At the SOGGA level, BeAg₂SnTe₃Se (space group No. 1) shows a ΔH_mix relative to BeAg₂SnSe₄ (I-4) and BeAg₂SnTe₄ (I-4) of 5.995 meV atom⁻¹.